Calculated properties

rev-vdW-DF2 gives the reaction Ru(dmbd)(CO)3* → Ru(CH3C(CH)C(CH2)CH3)(CO)3* + H* on Ru(0001) precovered with 0.6 dmbd per nm² (1.59 nm² cell, dmbd: 2,3-dimethylbutadiene) (remark: DFT didn't follow the whole path) a C-H distance in the transition state (breaking bond) of 1.56 Å, a magnitude of the transition state's imaginary frequency (rigid slab) of 839 cm-1 and a net Bader charge on the adsorbate in the transition state of -1.44 e.